Calculations on a neutral C interstitial in SnC in P63mc (36-atom cell) with DFT (PBEsol) (remark: doubtful: the moment doesn't fit the electron count, so bands are partly filled on this k-mesh) yield a total spin magnetic moment of the cell of 1.815 μ_B and a max. atomic spin moment m<sub>s</sub> of 0.184 μ_B.

With DFT (PBE), we obtain for H<sub>i</sub><sup>0</sup> in gallium aluminum nitride (GaAl<sub>5</sub>N<sub>6</sub>) in R3, #146 (48 atoms/cell) a total spin magnetic moment of the cell of 1 μ_B and a max. atomic spin moment m<sub>s</sub> of 0.263 μ_B.

With PBE+D3, we obtain for Au<sub>Mg</sub> (next to 6 Br) in Mg<sub>2</sub>Br<sub>3</sub>I in P3m1, #156 (on 1 of 8 sublattice sites) (remark: doubtful: the moment doesn't fit the electron count, so bands are partly filled on this k-mesh) a total spin magnetic moment of the cell of 0.783 μ_B and a max. atomic spin moment m<sub>s</sub> of 0.294 μ_B.

Calculations on V substituting for Si in Li2Si2O5 in P2 (1 in 8) with DFT (PBE) yield a total spin magnetic moment of the cell of 1 μ_B and a max. atomic spin moment m<sub>s</sub> of 0.925 μ_B.

With DFT (PBEsol), we obtain for a neutral In vacancy in Cu2InAlSe4 in P-3m1 (32-atom cell) (remark: doubtful) a total spin magnetic moment of the cell of 0.000 μ_B and a max. atomic spin moment m<sub>s</sub> of 0.000 μ_B.

Calculations on Si substituting for N (next to 2 In and 4 Sc) in YSc2In2N5 in Immm (4% Si) with DFT (PBE) yield a total spin magnetic moment of the cell of 1 μ_B and a max. atomic spin moment m<sub>s</sub> of 0.212 μ_B.

Calculations on Bi<sub>Zr</sub> in hafnium zirconium oxide (HfZrO<sub>4</sub>) in P-4m2, #115 (on 1 of 4 sublattice sites) with PW91 yield a total spin magnetic moment of the cell of 1 μ_B and a max. atomic spin moment m<sub>s</sub> of 0.160 μ_B.

With DFT (PBEsol), we obtain for a neutral B vacancy in Ga2AlBN4 in Pm (32-atom cell) (remark: doubtful) a total spin magnetic moment of the cell of 3 μ_B.

Calculations on Ga<sub>Sn</sub> in potassium tin arsenide (KSnAs) in P6<sub>3</sub>mc, #186 (on 1 of 8 sublattice sites) with DFT (PBEsol) (remark: doubtful) yield a total spin magnetic moment of the cell of 0.114 μ_B and a max. atomic spin moment m<sub>s</sub> of 0.020 μ_B.

Calculations on Si<sub>In</sub> in indium gallium selenide (InGa<sub>3</sub>Se<sub>4</sub>) in P2<sub>1</sub>/m, #11 (on 1 of 4 sublattice sites) with DFT-LDA (remark: doubtful) yield a total spin magnetic moment of the cell of 0.000 μ_B and a max. atomic spin moment m<sub>s</sub> of 0.000 μ_B.

With DFT (PBE), we obtain for As substituting for S in Na3AuS2 in R-3c (12.5% As) a total spin magnetic moment of the cell of 1 μ_B and a max. atomic spin moment m<sub>s</sub> of 0.759 μ_B.

Calculations on V<sub>Cl</sub><sup>0</sup> in a sheet of TiAsCl (36 atoms/cell) with DFT-LDA (remark: doubtful) yield a total spin magnetic moment of the cell of 0.004 μ_B and a max. atomic spin moment m<sub>s</sub> of 0.001 μ_B.

Calculations on Sn<sub>Ga</sub> (site 2 of 4) in Ga<sub>4</sub>As<sub>3</sub>Sb in R3m, #160 (Sn doping level: 25%) with DFT (PBE) (remark: doubtful) yield a total spin magnetic moment of the cell of 0.161 μ_B and a max. atomic spin moment m<sub>s</sub> of 0.026 μ_B.

Calculations on Sb<sub>Si</sub> in TiSiC<sub>2</sub> in R3m, #160 (on 1 of 7 sublattice sites) with HSE03 (remark: doubtful) yield a total spin magnetic moment of the cell of 0.500 μ_B and a max. atomic spin moment m<sub>s</sub> of 0.049 μ_B.

With revPBE, we obtain for S substituting for F in Cs2NaYF6 in Fm-3m (16.7% S) a total spin magnetic moment of the cell of 1 μ_B and a max. atomic spin moment m<sub>s</sub> of 0.902 μ_B.

Calculations on V<sub>F</sub><sup>0</sup> (site 2 of 3) in InBF<sub>4</sub> in Pnma, #62 (24 atoms/cell) with revTPSS yield a total spin magnetic moment of the cell of 1 μ_B and a max. atomic spin moment m<sub>s</sub> of 0.209 μ_B.